Simulation summary

With PBEsol, we obtain for MgPSe in No. 31 a longitudinal wave speed c_L in a polycrystal of 5.046 km s⁻¹, a transverse wave speed c_T in a polycrystalline solid of 2.731 km s⁻¹ and a Debye temperature from elastic constants of 331.3 K.
With PBEsol, we obtain for CaCuAg in No. 74 a longitudinal wave speed c_L in a polycrystal of 3.956 km s⁻¹, a transverse wave speed c_T in a polycrystalline solid of 1.831 km s⁻¹ and a Debye temperature from elastic constants of 230.2 K.
With SevenNet-l3i5 (machine-learned potential), we obtain for MgScIrRh in No. 216 a longitudinal wave speed c_L in a polycrystal of 4.510 km s⁻¹, a transverse wave speed c_T in a polycrystalline solid of 2.057 km s⁻¹ and a Debye temperature from elastic constants of 273.6 K.
Calculations on CrW₃Cu₄Al₄ in No. 107 with PBEsol yield a longitudinal wave speed c_L in a polycrystal of 5.354 km s⁻¹, a transverse wave speed c_T in a polycrystalline solid of 2.831 km s⁻¹ and a Debye temperature from elastic constants of 394.8 K.